Computed values

- monoclinic Tl2Ca2HfTa2O10 (P2_1/c): r²SCAN shear modulus 35 GPa, Young's modulus 86 GPa
- monoclinic Sn3Nb4O16 (C2): HSE net magnetic moment 0.0 μB/atom
- orthorhombic Nd7ThRu8O24 (Pmm2): r²SCAN volume 12 Å³/atom
- rhombohedral ScZr3Fe2Al6 (R3m): r²SCAN shear modulus 84 GPa, Young's modulus 203 GPa